Formula & Symmetry & Functional & Remark & RbInBiH–RbAlBiH mixing energy (P3m1 endmembers as reference) [meV per atom] \\
\hline
Bi2InAlRb2H2 & Pm & PBEsol+D3(BJ) & doubtful: it includes the strain energy of another functional's geometry & 0.772 \\
Bi4InAl3Rb4H4 & P3m1 & HSE06 & - & 1.141 \\